interstitial Cl atom in the vicinity of the a-HfO₂/a-InGaZn₄O₇ interface, 3.2 Å into the amorphous InGaZn4O7 from interface 2, bonded to 3 Hf + 1 In + 1 Zn at charge +3, bonded to 2 Zn at charge -1 / r2SCAN meta-GGA (remark: one site in one model; a metastable level in HSE06; the glass itself may hold the carrier; the same calculation in HSE06 missed its lab check) / transition level above valence band of amorphous InGaZn4O7 (0/-1): 0.67 eV